We ran r²SCAN shifted to the HSE06 gap on Ru₂CaSrO₈ [P3̄m1] and found that its theoretical absorption edge offset above Eg is 0.11 eV, its E_onset (direct absorption, α = 10/μm) is 2.78 eV, its direct-transition absorption coefficient α(589 nm) is 0.00 per μm and its theoretical maximum power conversion efficiency of a 0.5 μm thick solar cell from direct absorption is 9.4 %.

When Zn₅AgY₆ [Cmmm] is calculated with r2SCAN meta-GGA, the modulus of rigidity is 35.3 GPa, the Young's modulus is 89.9 GPa, the Poisson coefficient is 0.27, the crystal density is 5.86 g/cc, the bulk modulus B is 66.4 GPa and the elastic anisotropy index Aᵁ is 0.44.

When NbPuBa₂O₆ [C2/m] is calculated with r2SCAN meta-GGA, the electron effective mass is 0.63 m_0.

When Zn₅AgSc₆ [Cmmm] is calculated with r2SCAN meta-GGA, the reflectance at a wavelength of 450 nm is 46 %, the reflectance at a wavelength of 550 nm is 47 %, the reflectance at a wavelength of 633 nm is 48 % and the reflectance at a wavelength of 650 nm is 48 %.